Pb4SnSe5 (space group I4/mmm, #139) | revTPSS (remark: doubtful: the gap is so narrow that the bands may be crossed or inverted) | computed band gap: 0.02 eV
PtNiCu2 (space group R3m) | SevenNet-l3i5 (machine-learned potential) | volume: 13.0 Å³/atom